Calculated properties

Q: What does r2SCAN give for the (101) facet of Zr₂NbSi₂ [P4/mbm, tetragonal] (thickness t = 11.4 Å)?
A: The surface energy per unit area is 2.5 J m⁻².

Task: estimate the PET-MAD-S 1.6 (machine-learned potential) result for the (100) facet of Cd₄ZnSTe₄ [Imm2, orthorhombic] (thickness t = 8.9 Å) (remark: doubtful: the cells may differ in a second way, such as a distortion that only some of them made, so their differences needn't come from the stated change).
Answer: surface energy per unit area 0.3 J m⁻²

Q: What does rev-vdW-DF2 give for the (110) surface of Pd2AgSn [Fm-3m] (6.8 Å film) (remark: doubtful: it includes the strain energy of another functional's geometry)?
A: The surface energy per unit area is 1.1 J m⁻².

Task: estimate the optB88-vdW result for the (001) facet of Ca₄IrCu [C2/c, monoclinic] (thickness t = 5.3 Å) (remark: doubtful: it includes the strain energy of another functional's geometry).
Answer: surface energy per unit area 0.6 J m⁻²

Task: estimate the BEEF-vdW result for the (001) facet of Ag₂SbF₈ [C2/m, monoclinic] (thickness t = 8.8 Å) (remark: doubtful: it includes the strain energy of another functional's geometry).
Answer: surface energy per unit area 0.2 J m⁻²

Task: estimate the LDA (VWN) result for the (001) surface of VW2Si6 [C222] (19.3 Å film) (remark: doubtful: it includes the strain energy of another functional's geometry).
Answer: surface energy per unit area 2.5 J m⁻²

Task: estimate the PBEsol result for the (110) surface of ScPdNiGa [F-43m] (4.3 Å film).
Answer: surface energy per unit area 1.3 J m⁻²

Q: What does HISS give for the (100) surface of VW2GeSi5 [Fmm2] (4.5 Å film) (remark: doubtful: it includes the strain energy of another functional's geometry)?
A: The surface energy per unit area is 2.4 J m⁻².

Task: estimate the PBEsol result for the (100) facet of TiAl₅ [C2/m, monoclinic] (thickness t = 11.7 Å).
Answer: surface energy per unit area 1.1 J m⁻²

Q: What does r2SCAN give for the (101) surface of Zr2Nb2Pd [I4/mmm] (9.8 Å film)?
A: The surface energy per unit area is 2.2 J m⁻².

Q: What does SevenNet-l3i5 (machine-learned potential) give for the (010) facet of NbCo₂B₂ [Cmc2₁, orthorhombic] (thickness t = 19.0 Å)?
A: The surface energy per unit area is 2.7 J m⁻².

Task: estimate the HISS result for the (010) facet of Mg₂ZnSi [Amm2, orthorhombic] (thickness t = 11.7 Å) (remark: doubtful: it includes the strain energy of another functional's geometry).
Answer: surface energy per unit area 0.9 J m⁻²

Q: What does MACE-MPA-0 (machine-learned potential) give for the (010) facet of Co₃PdNi₆ [P2₁/m, monoclinic] (thickness t = 5.2 Å)?
A: The surface energy per unit area is 2.3 J m⁻².

Q: What does r2SCAN give for the (112̄0) facet of LaNiO₆I [P312, trigonal] (thickness t = 7.8 Å)?
A: The surface energy per unit area is 1.2 J m⁻².

Task: estimate the PBEsol result for the (100) surface of Ba2Ag2CoO2Se2 [I4/mmm] (6.0 Å film).
Answer: surface energy per unit area 0.8 J m⁻²

Q: What does r²SCAN+rVV10 give for the (110) surface of FeBi2F8 [C2/m] (11.5 Å film)?
A: The surface energy per unit area is 0.7 J m⁻².

Task: estimate the optB88-vdW result for the (10-10) surface of CaCuSn [P-62m] (12.7 Å film) (remark: doubtful: it includes the strain energy of another functional's geometry).
Answer: surface energy per unit area 1.1 J m⁻²

Q: What does r2SCAN give for the (100) facet of AgIBr₂ [C2/m, monoclinic] (thickness t = 14.7 Å)?
A: The surface energy per unit area is 0.1 J m⁻².

Task: estimate the MACE-MPA-0 (machine-learned potential) result for the (100) facet of YNiZnSi₂ [I4̄m2, tetragonal] (thickness t = 7.8 Å).
Answer: surface energy per unit area 1.5 J m⁻²

Q: What does MACE-MPA-0 (machine-learned potential) give for the (110) facet of K₃CrH₆ [Fm3̄m, cubic] (thickness t = 8.9 Å)?
A: The surface energy per unit area is 0.4 J m⁻².

Task: estimate the PET-OMat-S (machine-learned potential) result for the (112̄0) facet of α-diiron trioxide [R3̄c, rhombohedral] (thickness t = 7.0 Å).
Answer: surface energy per unit area 1.2 J m⁻²
Experimentally, Fe2O3 (R-3c) has a mean surface energy of 1.357 J/m².

Q: What does PET-MAD-S 1.6 (machine-learned potential) give for the (001) facet of Au₄Cu₄Ge [I4/mmm, tetragonal] (thickness t = 3.8 Å)?
A: The surface energy per unit area is 1.2 J m⁻².

Q: What does PBEsol give for the (010) facet of Al₂NP [Cm, monoclinic] (thickness t = 6.9 Å)?
A: The surface energy per unit area is 1.0 J m⁻².

Q: What does LDA give for the (010) surface of In5P2Sb3 [Immm] (8.7 Å film) (remark: doubtful: it includes the strain energy of another functional's geometry)?
A: The surface energy per unit area is 0.5 J m⁻².